First-principles data

When Sc5RuAl4 (space group P4/mmm) is calculated with hybrid DFT (HSE06), the DOS near E_F (about ±0.2 eV) is 0.272 states/eV per atom.
When the (010) surface of HfZr4CN4 (space group Imm2) (4.6 Å film) is calculated with HSE03 (remark: doubtful), the DOS near E_F (about ±0.2 eV) is 0.385 states/eV per atom.
We ran DFT-PBEsol on a (100) film of TaVMo (approximately 8 Å thick, indexed in the unit cell of the ordered structure) and found that its DOS near E_F (about ±0.2 eV) is 0.909 states/eV per atom.
We ran BEEF-vdW on the (0001) surface of ScPd2In2 (space group P-3m1) (10.9 Å film) and found that its DOS near E_F (about ±0.2 eV) is 0.400 states/eV per atom.
We ran DFT-PBEsol on Mg₃Y₃Pt₂Al (space group No. 189) and found that its DOS near E_F (about ±0.2 eV) is 0.712 states/eV per atom, its shear modulus (VRH average) is 29.79 GPa, its Hill Young's modulus E_H is 79.42 GPa, its elastic constant C11 is 109.2 GPa, its elastic constant C12 is 57.80 GPa and its elastic constant C13 is 70.05 GPa.
When a (101̄0)-oriented surface of In₃SbTe₂ (space group No. 164) (film 11.2 angstroms in thickness) is calculated with DFT-PBEsol (remark: doubtful), the DOS near E_F (about ±0.2 eV) is 0.393 states/eV per atom.
We ran hybrid DFT (HSE06) on a (001)-oriented surface of Zr₂TaGe₆ (space group No. 21) (film 13.9 angstroms in thickness) and found that its DOS near E_F (about ±0.2 eV) is 0.385 states/eV per atom.
When a (001)-oriented surface of TiNb₂Ru₆Al₃ (space group No. 71) (film 12.9 angstroms in thickness) is calculated with HSE12s, the DOS near E_F (about ±0.2 eV) is 0.260 states/eV per atom.
When a (101) film of Pt₄AgCu₅ (thickness ≈ 8 Å, indexed as {501} in the underlying tetragonal cell) is calculated with hybrid DFT (HSE06), the DOS near E_F (about ±0.2 eV) is 0.351 states/eV per atom.
When In₂Te₃ (space group No. 167) is calculated with DFT (r2SCAN), the DOS near E_F (about ±0.2 eV) is 0.117 states/eV per atom.
When a sheet of ordered TiS₀.₅Te₁.₅ (space group No. 6) (2-layer-thick film) is calculated with rVV10, the DOS near E_F (about ±0.2 eV) is 0.421 states/eV per atom.
We ran DFT (r2SCAN) on a (110)-oriented surface of NbW (space group No. 129) (film 11.2 angstroms in thickness) and found that its DOS near E_F (about ±0.2 eV) is 1.186 states/eV per atom.